{"formula": "Al2Cu9Ga", "sg": "P4/mmm, no. 123", "case": "silicon-on-aluminum substitution (SiAl), substitution level 1/8", "xc": "r2SCAN meta-GGA", "a-axis lattice constant [Å]": 3.656, "c [Å]": 10.82, "average distance from the impurity site to the 12 nearest atoms [Å]": 2.545, "per-atom volume change ΔV/V_0 [%]": -0.364}
{"formula": "CrGaMg14", "sg": "P-6m2, no. 187", "xc": "GGA-PBEsol", "a-axis lattice constant [Å]": 6.262, "c [Å]": 9.988}